{"formula": "amorphous InGaZnO₄ surface at a coverage of 6.9 OH per nm²", "case": "In atom (in C2H7InNO; bonded to O and N, and to 2 O of the surface) of the adsorbed product of the step O-In(NMe2)2* + H2O → O-In(NMe2)(OH)* + HNMe2 (earlier: In(NMe2)3 monomer binds at O-H and loses NMe2 as HNMe2), at a coverage of 0.86/nm²", "xc": "r²SCAN ΔSCF on r²SCAN+rVV10 geometries", "remark": "its lab check passed, but had no case like this; one small patch, and a learned potential made the glass; the surface is metastable, as it has a lower form; its calibration, in a metal, may not carry over; the product may have lower forms", "In 3d5/2 BE (vs. E_vac of the adsorbate-free surface, one-point calibration to experiment) [eV]": 449.89}